- amorphous Ga-Zn oxide (Ga:Zn = 1:1), Ga atom (bonded to 4 O at 1.80 to 1.88 Å), defect-free, quenched sample 4: LAK on r²SCAN geometries (remark: such values missed their lab check; a learned potential made the glass; the sign means little, as η is near 1) gallium-71 quadrupolar coupling C_Q -9.8 MHz
- Ga2O3 in the amorphous phase, Ga atom (bonded to 4 O; to 5 O without the defect; 1.84 Å from the defect) at an O vacancy (charge 0; the missing O was bonded to 3 Ga; nearest metals Ga at 1.6 Å, Ga at 1.8 Å, Ga at 2.1 Å, Ga at 3.1 Å and Ga at 3.3 Å): DFT-r2SCAN (remark: such values missed their lab check; a learned potential made the glass) gallium-71 quadrupolar coupling C_Q -4.9 MHz, η (EFG) 0.82
- amorphous ternary oxide containing indium and gallium in a mole ratio of 1 to 2, Ga atom (bonded to 5 O; 3.30 Å from the defect) at an O vacancy (charge +2; the missing O was bonded to 2 In and 1 Ga; nearest metals In at 2.1 Å, Ga at 2.2 Å, In at 2.5 Å, In at 2.9 Å and In at 3.1 Å): DFT-r2SCAN (remark: such values missed their lab check; a learned potential made the glass; includes a lasting rearrangement of the glass) gallium-71 quadrupolar coupling C_Q 20.2 MHz, η (EFG) 0.29
- amorphous ternary oxide containing gallium and zinc in a mole ratio of 2 to 1, Ga atom (bonded to 4 O at 1.78 to 1.88 Å), defect-free, quenched sample 4: r²SCAN with semicore states (remark: such values missed their lab check; a learned potential made the glass) gallium-71 quadrupolar coupling C_Q 31.5 MHz
- amorphous In-Ga oxide (In:Ga = 2:1), Ga atom (bonded to 6 O; 3.72 Å from the defect) at an O vacancy holding one H (charge +1; as H on metal; the missing O was bonded to 2 In and 2 Ga; nearest metals In at 1.9 Å, Ga at 2.0 Å, In at 2.1 Å, Ga at 2.9 Å and Ga at 3.6 Å): HSE06 on r²SCAN geometries (remark: such values missed their lab check; a learned potential made the glass; includes a lasting rearrangement of the glass) gallium-71 quadrupolar coupling C_Q 24.3 MHz
- amorphous InGaZnO_x (In/Ga/Zn molar ratio 1/4/1), Ga atom (bonded to 4 O at 1.85 to 1.93 Å), defect-free, quenched sample 8: r²SCAN with semicore states (remark: such values missed their lab check; a learned potential made the glass) gallium-71 quadrupolar coupling C_Q 15.1 MHz
- amorphous InGaZnO_x (In/Ga/Zn molar ratio 2/3/1), Ga atom (bonded to 4 O; to 5 O without the defect; 2.51 Å from the defect) at an O vacancy (charge 0; the missing O was bonded to 3 In and 1 Ga; nearest metals In at 1.7 Å, In at 2.3 Å, Ga at 2.5 Å, Ga at 2.8 Å and In at 2.8 Å): DFT-r2SCAN (remark: such values missed their lab check; a learned potential made the glass) gallium-71 quadrupolar coupling C_Q 10.3 MHz, η (EFG) 0.71
- amorphous In-Ga oxide (In:Ga = 1:5), Ga atom (bonded to 4 O at 1.80 to 1.86 Å), defect-free, quenched sample 8: LAK on r²SCAN geometries (remark: such values missed their lab check; a learned potential made the glass) gallium-71 quadrupolar coupling C_Q 19.8 MHz
- amorphous ternary oxide containing indium and gallium in a mole ratio of 1 to 1, Ga atom (bonded to 5 O; 2.72 Å from the defect) at an O vacancy holding two H (charge +2; as one H on metal and a hydroxyl; the missing O was bonded to 2 In and 1 Ga; nearest metals Ga at 1.8 Å, In at 2.3 Å, In at 2.9 Å, In at 3.7 Å and Ga at 3.7 Å): HSE06 on r²SCAN geometries (remark: such values missed their lab check; a learned potential made the glass) gallium-71 quadrupolar coupling C_Q -23.3 MHz
- low-density a-InGaZnO4 model with ρ = 5.53 g·cm⁻³, Ga atom (bonded to 4 O; 3.92 Å from the defect) at two interstitial H from a split H2 (charge 0; as one H on metal and a hydroxyl; the metals nearest to either H are Zn at 1.7 Å, Zn at 1.7 Å, Zn at 2.3 Å, Ga at 2.4 Å and Ga at 2.6 Å): DFT-r2SCAN (remark: such values missed their lab check; a learned potential made the glass) gallium-71 quadrupolar coupling C_Q -14.4 MHz, η (EFG) 0.28
- amorphous ternary oxide containing gallium and zinc in a mole ratio of 5 to 1, Ga atom (neighbours O at 1.83, 1.84, 1.84 and 1.92 Å; nearest metal Ga at 2.81 Å; 3.63 Å from the defect) at interstitial H (charge +1; as a hydroxyl; nearest metals Ga at 2.3 Å, Ga at 2.4 Å, Ga at 2.7 Å, Ga at 2.9 Å and Ga at 3.0 Å): DFT-r2SCAN (remark: such values missed their lab check; a learned potential made the glass) gallium-71 quadrupolar coupling C_Q 21.1 MHz, η (EFG) 0.11
- amorphous InGaZnO_x (In/Ga/Zn molar ratio 1/3/6), Ga atom (bonded to 4 O at 1.83 to 1.93 Å), defect-free, quenched sample 5: LAK on r²SCAN geometries (remark: such values missed their lab check; a learned potential made the glass; the sign means little, as η is near 1) gallium-71 quadrupolar coupling C_Q 10.0 MHz